Computed values

An N atom (bonded to 2 C and Mo, and to Mo of the surface; one of 2 alike) of intact adsorbed Mo(NtBu)2(NMe2)2 on adsorbate-free Mo(110) (adsorbed at an areal density of 0.65/nm²) was studied in r²SCAN+rVV10 (remark: at best metastable, as a reacted form is lower), where its shortest bond length N-C equals 1.45 Å, its longest bond length N-C equals 1.46 Å, its bond length N-Mo equals 2.19 Å, its bond length N-Mo (to the surface) equals 2.20 Å and its height above the adsorbate-free surface's top heavy atom equals 2.2 Å.